{"compound": "AsIn2SbSeTe5", "space_group": "Pm, No. 6", "system": "+2% biaxial strain in the (001) plane, other dimensions held", "method": "PBE+D3(BJ)", "total energy per atom referenced to zero strain [meV atom⁻¹]": 7.176, "half-trace of the in-plane stress tensor (compression negative) [GPa]": 1.935}
{"compound": "Na4Mn4PAs3", "space_group": "P4mm", "system": "+0.8% biaxial strain in the (100) plane", "method": "SevenNet-l3i5 (machine-learned potential)", "total energy per atom referenced to zero strain [meV atom⁻¹]": 0.312, "half-trace of the in-plane stress tensor (compression negative) [GPa]": 0.346}
{"compound": "ordered Ge0.5Si2.5N4", "space_group": "I-4, No. 82", "system": "-0.8% biaxial strain in the (001) plane", "method": "GFN1-xTB (tight binding)", "total energy per atom referenced to zero strain [meV atom⁻¹]": 1.287, "half-trace of the in-plane stress tensor (compression negative) [GPa]": -2.416}
{"compound": "tetragonal zirconia", "system": "+1.5% biaxial strain in the (110) plane", "method": "rigid-ion Morse (force field)", "remark": "doubtful", "total energy per atom referenced to zero strain [meV atom⁻¹]": 11.20, "half-trace of the in-plane stress tensor (compression negative) [GPa]": 10.57}
{"compound": "ordered BiBr1.5I1.5", "system": "sheet, +4.8% uniaxial strain in its plane, at right angles to a shortest lattice vector", "method": "PET-OMat-S (machine-learned potential)", "total energy per atom referenced to zero strain [meV atom⁻¹]": 4.093, "uniaxial stress (tension positive) [N/m]": 0.433}
{"compound": "GeO6Si2", "space_group": "C222, No. 21", "system": "-0.5% uniaxial strain along [001]", "method": "PBE", "total energy per atom referenced to zero strain [meV atom⁻¹]": 0.096, "uniaxial stress (tension positive) [GPa]": -0.401}
{"compound": "zinc-blende CdTe", "space_group": "F-43m", "system": "+0.75% biaxial strain in the (001) plane", "method": "PBEsol+D3", "total energy per atom referenced to zero strain [meV atom⁻¹]": 0.388, "half-trace of the in-plane stress tensor (compression negative) [GPa]": 0.295}
{"compound": "Ruddlesden-Popper strontium orthostannate", "space_group": "I4/mmm, No. 139", "system": "+2.4% biaxial strain in the (100) plane, other dimensions held", "method": "rigid-ion Morse (force field)", "total energy per atom referenced to zero strain [meV atom⁻¹]": 13.42, "half-trace of the in-plane stress tensor (compression negative) [GPa]": 5.561}
{"compound": "As3Ga2In4P3", "space_group": "Cm, No. 8", "system": "+1.8% shear strain between [001] and [010]", "method": "PET-OMat-S (machine-learned potential)", "total energy per atom referenced to zero strain [meV atom⁻¹]": 0.578, "shear stress [GPa]": 0.383}
{"compound": "SnSi3", "space_group": "P3m1", "system": "-1.6% biaxial strain in the (0001) plane", "method": "revPBE", "total energy per atom referenced to zero strain [meV atom⁻¹]": 6.128, "half-trace of the in-plane stress tensor (compression negative) [GPa]": -2.583}
{"compound": "ordered In0.5Ga1.5O3", "space_group": "Cm, No. 8", "system": "+4.5% biaxial strain in the (001) plane, other dimensions held", "method": "PBE", "total energy per atom referenced to zero strain [meV atom⁻¹]": 43.97, "half-trace of the in-plane stress tensor (compression negative) [GPa]": 12.18}
{"compound": "zinc-blende GaAs", "space_group": "F-43m", "system": "+6.75% shear strain between [110] and [001]", "method": "MACE-MPA-0 (machine-learned potential)", "total energy per atom referenced to zero strain [meV atom⁻¹]": 15.33, "shear stress [GPa]": 3.061}
{"compound": "tetragonal barium titanate", "system": "+0.5% uniaxial strain along [100]", "method": "r²SCAN", "total energy per atom referenced to zero strain [meV atom⁻¹]": 0.201, "uniaxial stress (tension positive) [GPa]": 1.113}
{"compound": "ordered In0.125Al0.875N", "space_group": "Cm, No. 8", "system": "+0.8% uniaxial strain along [100]", "method": "PET-OMat-S (machine-learned potential)", "total energy per atom referenced to zero strain [meV atom⁻¹]": 0.646, "uniaxial stress (tension positive) [GPa]": 2.283}
{"compound": "ordered In0.5Ga0.5As0.5Sb0.5", "space_group": "P3m1, No. 156", "system": "-3.6% biaxial strain in the (0001) plane, other dimensions held", "method": "MACE-MPA-0 (machine-learned potential)", "total energy per atom referenced to zero strain [meV atom⁻¹]": 27.37, "half-trace of the in-plane stress tensor (compression negative) [GPa]": -4.289}
{"compound": "Sc2O3", "space_group": "R-3c", "system": "-1% uniaxial strain along [1-100]", "method": "PET-OMat-S (machine-learned potential)", "total energy per atom referenced to zero strain [meV atom⁻¹]": 0.816, "uniaxial stress (tension positive) [GPa]": -2.160}